Calculated properties

When PtTe on AlGaN2(000-1) is calculated with r2SCAN with HSE06 band edges (remark: this method failed its lab check), the n-type barrier height is 2.60 eV and the p-type barrier height is 1.59 eV.
We ran r2SCAN with HSE06 band edges on the YIn<sub>3</sub>/4H-SiC(000-1) metal-semiconductor junction (remark: this method failed its lab check) and found that its n-type barrier height is 2.82 eV and its p-type barrier height is 0.31 eV.
When Cu<sub>3</sub>Au(111) on a SnO2-terminated cubic perovskite-type BaSnO<sub>3</sub>(001) substrate is calculated with r2SCAN+rVV10 with HSE06 band edges, the n-type barrier height is 0.22 eV.
When Ti<sub>2</sub>AlC(0001) on top of Cu<sub>2</sub>GeSe<sub>3</sub>(010) is calculated with r2SCAN+rVV10 with HSE06 band edges (remark: this method failed a lab check: a barrier's change between two metals on one substrate), the n-type barrier height is -0.17 eV and the p-type barrier height is 0.65 eV.
When the a-GaScO<sub>3</sub>/monolayer WSe<sub>2</sub> interface is calculated with r2SCAN with hybrid band edges (remark: a learned potential made the glass; this method failed its lab check), the conduction band offset (GaScO<sub>3</sub> relative to WSe<sub>2</sub>) is 1.047 eV and the valence band offset (hole barrier) is 2.621 eV.
When the Hf<sub>5</sub>Sn<sub>3</sub>/ZnO(0001) metal-semiconductor junction is calculated with r2SCAN with HSE06 band edges (remark: this method failed its lab check), the n-type barrier height is -1.08 eV and the p-type barrier height is 3.58 eV.
We ran DFT-r2SCAN on Y in place of Ni at the interface of NiSi(001) on Si(001) (1.12×10¹⁴ per cm²) (remark: another sort of site lies lower; an idealized interface; this method failed its lab check) and found that its Φ<sub>Bn</sub> is 0.43 eV and its valence-band Schottky barrier is 0.35 eV.
When the Ti<sub>2</sub>AlN/In<sub>2</sub>AsP(001) metal-semiconductor junction is calculated with r2SCAN with HSE06 band edges (remark: this method failed a lab check: a barrier's change between two contacts on one III–V crystal; this method failed a lab check: a barrier's change between two nitrides or other such compounds on Si or Ge), the n-type barrier height is -0.11 eV and the p-type barrier height is 0.86 eV.
We ran r2SCAN+rVV10 with HSE06 band edges on Ni<sub>3</sub>Se<sub>2</sub>(10-11) on top of La<sub>4</sub>O<sub>4</sub>Se<sub>3</sub>(100) (remark: this method failed a lab check: a barrier's change between two metals on one substrate) and found that its n-type barrier height is 0.61 eV and its p-type barrier height is 1.62 eV.
We ran r2SCAN+rVV10 with HSE06 band edges on Pb(111) on a fluorite-type CaF<sub>2</sub>(110) substrate and found that its n-type barrier height is 4.26 eV.
When the TaRh<sub>3</sub>/3C-SiC(110) metal-semiconductor junction is calculated with r2SCAN with HSE06 band edges (remark: this method failed its lab check), the n-type barrier height is 0.79 eV and the p-type barrier height is 1.43 eV.
We ran r2SCAN+rVV10 with HSE06 band edges on ZrTe<sub>5</sub>(010) on top of InSe(0001) (P6<sub>3</sub>/mmc) (remark: this method failed a lab check: a barrier's change between two metals on one substrate) and found that its n-type barrier height is 0.10 eV and its p-type barrier height is 1.02 eV.
We ran r2SCAN with HSE06 band edges on Ti3Rh5 on 6H-SiC(000-1) (remark: this method failed its lab check) and found that its n-type barrier height is 1.32 eV and its p-type barrier height is 1.59 eV.
We ran r2SCAN+rVV10 with HSE06 band edges on monolayer phosphorene in contact with TaSe<sub>2</sub> (remark: this method failed a lab check: a barrier's change between two contacts, against spectra) and found that its n-type barrier height is 1.301 eV and its p-type barrier height is 0.216 eV.
We ran r2SCAN+rVV10 with HSE06 band edges on W(110) on a Ga<sub>2</sub>O<sub>3</sub>(100) (β-gallia type) substrate and found that its n-type barrier height is 0.72 eV. Experimentally, W on Ga2O3 (β) has a Schottky barrier for electrons of 0.91 eV (n-type, doping 5-8E18 per cm3, e-beam evaporated contact, ideality factor 1.40, I-V).
We ran r2SCAN+rVV10 with HSE06 band edges on V<sub>3</sub>Sb(100) on top of SrSiO<sub>3</sub>(100) (remark: this method failed a lab check: a barrier's change between two metals on one substrate) and found that its n-type barrier height is 1.98 eV and its p-type barrier height is 4.48 eV.